Calculated properties

| formula | symmetry | system | functional | remark | specific surface energy [J/m²] |
|---|---|---|---|---|---|
| HfTaN3 | R-3 | (01-12) surface | r²SCAN | - | 1.65 |
| ordered Mg0.75Cd0.25Te(001) | P-4m2 | - | r²SCAN | may be polar | 1.25 |
| SrBi2O6 (strontium bismuth oxide) | P-31m | (0001) surface plane | r²SCAN | - | 0.74 |
| Sc3Ti3N5 (scandium titanium nitride) | C2/m | (13-3) surface plane | r²SCAN | - | 1.50 |
| Li3La2As3 (lithium lanthanum arsenide) | P63/mcm | (11-22) surface plane | r2SCAN+rVV10 | - | 0.87 |
| ScAl3C3 | Pnma | (111) surface | r2SCAN+rVV10 | - | 2.29 |
| inverse spinel magnesium gallium oxide(210) | P4122 | - | r²SCAN | - | 1.65 |
| zinc titanium nitride(201) | P21 | - | r2SCAN+rVV10 | - | 2.01 |
| Ta2Os5Ga2 intermetallic | Cmcm | (191) surface plane | r²SCAN | - | 2.39 |
| NaSr5Mn6O18 (sodium strontium manganese oxide) | P63/mcm | (10-10) surface plane | r²SCAN | - | 0.95 |
| La2MnTaO6 (lanthanum manganese tantalum oxide) | P21/c | (10-1) surface plane | r²SCAN | - | 0.82 |
| Si4CS6 | F-43m | (111) surface | r2SCAN+rVV10 | may be polar | 0.75 |
| ZrTa2C (zirconium tantalum carbide) | Cmmm | (100) surface plane | r²SCAN | - | 2.30 |
| ScTaAl2 intermetallic | I4/mmm | (112) surface plane | r²SCAN | - | 1.78 |
| KInTe2 (potassium indium telluride) | I4/mcm | (211) surface plane | r²SCAN | - | 0.26 |
| Cu3O4 (copper oxide) | C2/c | (001) surface plane | r2SCAN+U+rVV10 | - | 0.46 |